Calculated properties

[HSE06 on r2SCAN geometries] hexagonal SiC (space group P6₃mc), W_Si at the C-core 90° Shockley partial in the basal plane, 4H polytype, Burgers vector 1/3⟨1-100⟩, line along ⟨11-20⟩, glide plane (0001), core structure: glide set, with the single-period reconstruction, one defect per 12.3 Å of line (remark: the same calculation in r2SCAN missed its lab check in Si; the clean core has a lower form, which was corrected for): Eb to the dislocation (Eb > 0 attractive), EF − E_VBM = 0.51 eV = 1.47 eV, Eb to the dislocation (Eb > 0 attractive), EF − E_VBM = 2.61 eV = 2.60 eV
[HSE06 on r2SCAN geometries] cubic Si (space group Fd3̄m), tungsten replacing silicon at the Shockley partial of 90° character, Burgers vector 1/6⟨112⟩, line along ⟨110⟩, glide plane (111), core structure: glide set, with the double-period reconstruction, one defect per 15.4 Å of line (remark: the same calculation in r2SCAN missed its lab check): Eb to the dislocation (Eb > 0 attractive), EF at midgap, q_core = -1, q_bulk = 0 = 0.88 eV, defect–dislocation interaction energy at defect charge q = 0, with attraction counted as positive = 0.84 eV, defect–dislocation interaction energy at defect charge q = -1, with attraction counted as positive = 1.41 eV
[r2SCAN] cubic GaAs (space group F4̄3m), As-core undissociated 60° dislocation with B on the Ga site,, Burgers vector 1/2⟨110⟩, line along ⟨110⟩, glide plane (111), core structure: glide set, with a 5/7 ring and a single period, one defect per 16.0 Å of line (remark: this method missed its lab check in Si): Eb to the dislocation (Eb > 0 attractive), EF − E_VBM = 0.16 eV = 0.62 eV, Eb to the dislocation (Eb > 0 attractive), EF − E_VBM = 0.72 eV = 0.62 eV